First-principles data

H-covered Si(001)-(2×1) with rebonded SB step edges, apart from the reacting sites, reaction AsH2C(CH3)3(g) → AsHC(CH3)3* + H* (dissociative adsorption) at two neighbouring rebonded atoms at a step's foot (bare Si and bare Si), lateral cell area of 4.73 nm² / r2SCAN+rVV10 / r(As-Si), bond formed, in the product geometry 2.37 Å / r(H-Si), bond formed, in the product geometry 1.49 Å